First-principles data

According to r2SCAN + SOC, Fe2TaGe [Fm-3m] has a magnetic anisotropy constant of -1.52 MJ/m³ and a magnetic anisotropy energy of -0.25 meV per magnetic atom.
According to r2SCAN meta-GGA, PtNi4Ca2As3 [P-4m2, No. 115] has a volume of 16.1 Å³/atom.